At the r2SCAN meta-GGA level, a tetragonal GeP(100) slab shows a work function of 4.87 eV.
According to r2SCAN meta-GGA, the (112) surface of Na4ScAs in I4/mmm has a work function of 2.88 eV.
At the r2SCAN meta-GGA level, a TaAlSi(151) slab in #63 shows a work function of 4.39 eV.
According to r2SCAN+rVV10, a Hf₂GaSb(100) slab in #4 has a work function of 4.46 eV.
At the r2SCAN meta-GGA level, a NbMoSi₄(110) slab in #123 shows a work function of 4.02 eV.
According to DFT (PBEsol), a La₅Ge₃N(100) slab in #130 has a work function of 2.24 eV.
According to DFT-LDA, the (110) surface of Pd5Zn2 in I4/mmm has a work function of 5.31 eV.
Measurements on Ni2Si (Pnma) find a work function of 4.94 eV. According to r2SCAN meta-GGA, a δ-Ni₂Si(101) slab (no spin) has a work function of 4.95 eV.
At the r2SCAN meta-GGA level, a Sr₂RhCd(201̄) slab in #11 shows a work function of 2.73 eV.
According to DFT (PBEsol), an ordered MgHf₀.₅Zr₁.₅N₃(101̄) slab in #12 has a work function of 2.41 eV.
According to r2SCAN+rVV10, the (10-16) surface of Au3Sn2Sb in P63/mmc has a work function of 4.53 eV.
According to r2SCAN meta-GGA, a Mg₂AlB₄O(011̄8) slab in #166 has a work function of 3.80 eV.
According to DFT (PBEsol), a Pd₅Au₂O₈(100) slab in #14 has a work function of 5.88 eV.
According to r2SCAN meta-GGA, a NbZn₂Ga(111) slab in #131 has a work function of 4.25 eV.
According to r2SCAN meta-GGA, a FeCoNi₂(112) slab in #139 has a work function of 4.91 eV.
According to r2SCAN meta-GGA, a Ge₄Se₃(0001) slab in #162 has a work function of 5.46 eV.